{"formula": "YKGeCl6", "sg": "P-31c, No. 163", "xc": "r2SCAN+rVV10", "field gradient Vzz (K) [×10²¹ V/m²]": -0.016, "field gradient's asymmetry (K)": 0.00, "quadrupole coupling size (K) [MHz]": 0.023, "highest NQR line (K) [MHz]": 0.011, "field gradient Vzz (Y) [×10²¹ V/m²]": 0.77, "field gradient's asymmetry (Y)": 0.00}